* glassy InGaZnO4, O atom (neighbours Zn at 1.92 Å (which has 4 O), In at 2.06 Å (5 O), In at 2.18 Å (6 O); 2.48 Å from the defect) at interstitial H (charge 0; as H on metal; nearest metals Zn at 1.7 Å, Zn at 1.8 Å, In at 2.4 Å, Zn at 2.5 Å and In at 3.2 Å): r²SCAN (remark: a learned potential made the glass; this form is never the stable one in HSE06) spin-up minus spin-down s-electron count in the atomic PAW sphere 0.003 electrons, p spin population ρp inside the atom's PAW sphere 0.097 electrons